First-principles data

r2SCAN+U gives scheelite strontium tungstate a shear modulus of elasticity of 36 GPa and an E of 92 GPa.

r2SCAN gives NiAs-type nickel(II) telluride a shear modulus of elasticity of 35 GPa and an E of 85 GPa.

r2SCAN gives cubic strontium stannate a shear modulus of elasticity of 102 GPa and an E of 254 GPa.

r2SCAN+U gives CoPtF6 (cobalt platinum fluoride) (R-3, rhombohedral) a shear modulus of elasticity of 27 GPa and an E of 66 GPa.

r2SCAN predicts that intermetallic Mn5Fe3 (Cmmm, orthorhombic) has a shear modulus of elasticity of 66 GPa and an E of 168 GPa.

r2SCAN+rVV10 predicts that BaSrMgAs2 (barium strontium magnesium arsenide) (Cmc21, orthorhombic) has a shear modulus of elasticity of 26 GPa and an E of 65 GPa.

r2SCAN+U predicts that MnPtF6 (manganese platinum fluoride) (R-3, rhombohedral) has a shear modulus of elasticity of 21 GPa and an E of 51 GPa.

r2SCAN gives Co3Ga2Ge (cobalt gallium germanide) (Cmmm, orthorhombic) a shear modulus of elasticity of 79 GPa and an E of 208 GPa.

r2SCAN+U predicts that ScV2O6 (scandium vanadium oxide) (Cm, monoclinic) has a shear modulus of elasticity of 33 GPa and an E of 80 GPa.

r2SCAN+rVV10 gives intermetallic TlIn3Bi4 (P-43m, cubic) (spin-unpolarized) a shear modulus of elasticity of 11.8 GPa and an E of 31.6 GPa.

r2SCAN+rVV10 gives MoSeS (P-3m1) a shear modulus of elasticity of 29 GPa and an E of 74 GPa.

r2SCAN gives intermetallic Mn4Al5 (C2/m, monoclinic) a shear modulus of elasticity of 77 GPa and an E of 183 GPa.